DFT results

We ran HSE on S_O in monoclinic HfO2 (P21/c) (O site in a shell of 3 Hf, mean radius 2.08 Å, charge states +4 and +3 with net moments of 0 μB and 1 μB respectively, the +3 state being metastable) (remark: it has rearranged away from the named sites; the same atoms are lower as another defect; one charge is never the lowest (negative U)) and found that its offset ΔQ of the potential energy curve minima for charge states +4 and +3 is 5.35 amu^½ Å and its max. atomic displacement, +4/+3 is 0.58 Å.